Calculated properties

DFT (r2SCAN) gives the (100) surface plane of B1 Co2 Fe1 [Pnma] (terminated by Fe over B) an outward relaxation of surface Fe atoms relative to the slab center of -0.18 Å. r2SCAN+rVV10 predicts that the (10-11) surface plane of Cr1 Te2 Tl1 [P-3m1] (terminated by a half layer of Te over a half layer of Cr, a half layer of Te and Tl) has an outward relaxation of surface Te atoms relative to the slab center of 0.13 Å. DFT (r2SCAN) predicts that the (321) surface plane of La2 Nb1 O5 [I4/m] (terminated by O over O and LaNbO) has an outward relaxation of surface O atoms relative to the slab center of -0.27 Å. DFT (r2SCAN) predicts that the (101) surface plane of Rh1 Sn2 [I4/mcm] (terminated by Sn over Rh) has an outward relaxation of surface Sn atoms relative to the slab center of -0.05 Å. r2SCAN+rVV10 gives the (20-1) surface plane of Sb1 Se1 Te1 [C2/m] (terminated by Sb1 Se1 Te1 over Sb1 Se1 Te1) an outward relaxation of surface Sb atoms relative to the slab center of 0.02 Å, an outward relaxation of surface Te atoms relative to the slab center of -0.03 Å and an outward relaxation of surface Se atoms relative to the slab center of -0.01 Å. r2SCAN+rVV10 predicts that the (111) surface plane of cesium tin(IV) iodide double perovskite (terminated by CsI<sub>3</sub> over Sn) has an outward relaxation of surface I atoms relative to the slab center of 0.01 Å and an outward relaxation of surface Cs atoms relative to the slab center of -0.25 Å. DFT (r2SCAN) predicts that the (0001) surface of K3HoV2O8 [P-3m1] (ending in half a plane of K over O) has an outward relaxation of surface K atoms relative to the slab center of -0.23 Å. r2SCAN+rVV10 gives the (10-10) surface of BaAgBi [P63/mmc] (ending in Ag (out of AgBi) over Bi (out of AgBi) and 2 Ba) an outward relaxation of surface Ag atoms relative to the slab center of -0.36 Å. DFT (r2SCAN) predicts that the (100) surface plane of α-C2SH (Ca<sub>2</sub>SiO<sub>3</sub>(OH)<sub>2</sub>) (terminated by H over O, O (out of SiO), Si (out of SiO), Ca, O, OH and O) has an outward relaxation of surface H atoms relative to the slab center of -0.16 Å. DFT (r2SCAN) gives the (100) surface plane of S2 Sc3 Se2 [C2/m] (terminated by a half layer of Sc over SeS) an outward relaxation of surface Sc atoms relative to the slab center of -0.53 Å. DFT (r2SCAN) gives the (10-1) surface plane of vanadium(III) sulfide [P2<sub>1</sub>/m] (terminated by S over S and V) an outward relaxation of surface S atoms relative to the slab center of -0.01 Å. DFT (r2SCAN) predicts that the (103) surface plane of Eu1 Ge2 Ru2 [I4/mmm] (terminated by Ru over Ge) has an outward relaxation of surface Ru atoms relative to the slab center of -0.16 Å. DFT (r2SCAN) predicts that the (101) surface of MgGa2GeN4 [I-42m] (ending in half a plane of Mg over N) has an outward relaxation of surface Mg atoms relative to the slab center of -0.31 Å. DFT (r2SCAN) predicts that the (10-10) surface plane of Cr3 N2 [R-3c] (terminated by a half layer of Cr3 N2 over Cr3 N2) has an outward relaxation of surface Cr atoms relative to the slab center of -0.12 Å and an outward relaxation of surface N atoms relative to the slab center of -0.06 Å. DFT (r2SCAN) gives the (100) surface of ZrCuSiAs-type LaZnAsO [P4/nmm] (ending in LaZnAsO over LaZnAsO) an outward relaxation of surface La atoms relative to the slab center of -0.18 Å, an outward relaxation of surface Zn atoms relative to the slab center of -0.29 Å, an outward relaxation of surface As atoms relative to the slab center of 0.07 Å and an outward relaxation of surface O atoms relative to the slab center of -0.03 Å. DFT (r2SCAN) gives the (111) surface plane of beta-NiGa (terminated by a half layer of Ni over Ga) an outward relaxation of surface Ni atoms relative to the slab center of -0.39 Å. DFT (r2SCAN) predicts that the (001) surface plane of Co1 Si1 Zr1 [Pnma] (terminated by Zr over Si) has an outward relaxation of surface Zr atoms relative to the slab center of -0.21 Å. DFT (r2SCAN) predicts that the (010) surface of ScTi2Sn [Cmcm] (ending in Sc over Sn) has an outward relaxation of surface Sc atoms relative to the slab center of -0.15 Å. DFT (r2SCAN) predicts that the (100) surface plane of As1 Nb1 Si1 [P4/nmm] (terminated by As1 Nb1 Si1 over As1 Nb1 Si1) has an outward relaxation of surface Nb atoms relative to the slab center of -0.16 Å, an outward relaxation of surface Si atoms relative to the slab center of -0.02 Å and an outward relaxation of surface As atoms relative to the slab center of -0.12 Å. r2SCAN+rVV10 gives the (100) surface plane of ordered InAs<sub>0.75</sub>P<sub>0.25</sub> [P-43m] (terminated by a half layer of As over 2 In) an outward relaxation of surface As atoms relative to the slab center of 0.06 Å. DFT (r2SCAN) predicts that the (0001) surface plane of chromium germanium carbide MAX phase [P6<sub>3</sub>/mmc] (terminated by a half layer of Ge over Cr) has an outward relaxation of surface Ge atoms relative to the slab center of 0.01 Å. DFT (r2SCAN) predicts that the (100) surface plane of Ge1 S3 Y4 [I4/mmm] (terminated by Ge1 S3 Y4 over Ge1 S3 Y4) has an outward relaxation of surface Y atoms relative to the slab center of -0.15 Å, an outward relaxation of surface Ge atoms relative to the slab center of 0.26 Å and an outward relaxation of surface S atoms relative to the slab center of 0.04 Å. DFT (r2SCAN) predicts that the (001) surface of NiGe2 [Cmce] (ending in half a plane of Ge over Ge) has an outward relaxation of surface Ge atoms relative to the slab center of -0.30 Å. r2SCAN+U predicts that the (10-11) surface of CuCrO2 [P63/mmc] (ending in half a plane of O over half a plane of CuO, half a plane of Cr, half a plane of CuO, half a plane of O and Cr) has an outward relaxation of surface O atoms relative to the slab center of -0.07 Å.